Simulation summary

GaScO3 (space group #148), in the unit cell of GaAlO3; DFT (PBEsol); mean nearest-neighbour (NN) spacing: 1.869 Å; average of the 6 shortest interatomic distances from the Sc site: 2.019 Å
ZrO2 (space group P42/nmc); GW (G0W0 from PBE); calculated minimum direct band gap: 5.666 eV [measured: ZrO2 (tetragonal, P42/nmc): smallest direct gap = 5.87 eV (film, nanostructure, 5 nm layers in Al2O3 nanolaminate, Al2O3 absorption subtracted, optical transmission and reflection)]
HfNb2CN2 (space group #156); DFT (r2SCAN); N(E) within ~0.2 eV of E_F: 0.416 states/eV per atom
TiSi2GeO8 (space group #2), at p = 4 GPa; PET-OMAD-S (machine-learned potential); mean atomic volume: 9 Å^3/atom